Calculated properties

According to PBEsol on HSE06 geometries, the complex formed by a manganese-for-gallium substitution and a phosphorus-for-nitrogen substitution (Mn_Ga–P_N) in wurtzite gallium mononitride (space group P63mc) (charge +2, spin 1, about C3v symmetry, nucleus: Ga with 4 N at 1.91 to 2.02 Å, 2.96 Å from the atom with the most spin, mean of 3 alike) (remark: the isotropic part lacks core polarization) has an isotropic ⁶⁹Ga hyperfine coupling a of 32.1 MHz and an axial ⁶⁹Ga hyperfine coupling b (A∥ = a + 2b) of 3.20 MHz.
At the r2SCAN level, Al substituting for Si at the C core of a 90° Shockley partial in carborundum (SiC) (space group F-43m) (Burgers vector 1/6⟨112⟩, line along ⟨110⟩, glide plane (111), core structure: glide set, with the double-period reconstruction, one defect per 12.3 Å of line) shows a distance from Al to its nearest atom (at the core, charge -1) of 1.98 Å, a Löwdin charge of Al (at the core, charge -1) of 0.83 e, a distance of its best site from the core's centre (charge -1) of 3.6 Å and an excess Voronoi volume of its best site in the clean core (charge -1) of 6.6 %.
At the TASK on r2SCAN+rVV10 geometries level, a shorted capacitor of polar (Pca21) Hf0.5Zr0.5O2 (001) between O-ended IrO2(100) electrodes (8 cation planes thick, ordered alloy, rutile IrO2 strained to fit the film, abrupt single-domain model, polarization counted from cubic fluorite, with 1/2 O added and 1/2 H added for each outermost cation at its top interface, polarized toward the top interface) (remark: not checked against measurements; sensitive to spin) shows an out-of-plane electric field in the film (negative if it opposes the polarization) of 0.9 MV/cm.
According to r2SCAN, brittle cleavage parallel to the (01-11) crystallographic plane of silicon(IV) oxide (SiO2) (space group P3121) (α-quartz type, cleaved between atomic layers 0.94 Å apart, both surfaces O-terminated) (remark: the indices depend on the axes' setting, which may be turned 180° about c from the usual one) has a largest atomic magnetic moment (at a rigid opening of 1.9 Å) of 0.38 μB, a largest atomic magnetic moment (at a rigid opening of 2.6 Å) of 0.50 μB, a largest atomic magnetic moment (at a rigid opening of 3.6 Å) of 0.54 μB and a largest atomic magnetic moment (rigidly separated, far apart) of 0.55 μB.